Simulation summary

[Boltzmann transport with scattering in proportion to the density of states (r2SCAN's bands fitted to HSE06's, with spin-orbit coupling)] cubic trisodium phosphide (Na3P) (space group #225), temperature: 600, bands: hse06, doping: 21: Seebeck coefficient α with DOS-proportional scattering at a p-type doping level of 10²¹ cm⁻³ and 600 K = 146 uV/K
[Boltzmann transport with scattering in proportion to the density of states (r2SCAN's bands fitted to HSE06's, with spin-orbit coupling)] tetragonal CsCdIBr2 (space group #123), temperature: 600, bands: hse06, doping: 21: Seebeck coefficient α with DOS-proportional scattering at a p-type doping level of 10²¹ cm⁻³ and 600 K = 42 uV/K
[Boltzmann transport with scattering in proportion to the density of states (r2SCAN's bands fitted to HSE06's, with spin-orbit coupling)] orthorhombic SrCdO2 (space group #62): Seebeck coefficient α with DOS-proportional scattering at a p-type doping level of 10²¹ cm⁻³ and 600 K = 155 uV/K
[Boltzmann transport with scattering in proportion to the density of states (r2SCAN's bands fitted to HSE06's, with spin-orbit coupling)] tetragonal Cu2CdSiS4 (space group #111), temperature: 600, bands: hse06, doping: 21: Seebeck coefficient α with DOS-proportional scattering at a p-type doping level of 10²¹ cm⁻³ and 600 K = 7 uV/K
[Boltzmann transport with scattering in proportion to the density of states (r2SCAN's bands fitted to HSE06's, with spin-orbit coupling)] cubic CaCdO2 (space group #227), temperature: 600, bands: hse06, doping: 21: Seebeck coefficient α with DOS-proportional scattering at a p-type doping level of 10²¹ cm⁻³ and 600 K = 187 uV/K
[Boltzmann transport with scattering in proportion to the density of states (r2SCAN's bands fitted to HSE06's, with spin-orbit coupling)] cubic ruthenium ditelluride, temperature: 600, bands: hse06, doping: 21: Seebeck coefficient α with DOS-proportional scattering at a p-type doping level of 10²¹ cm⁻³ and 600 K = 97 uV/K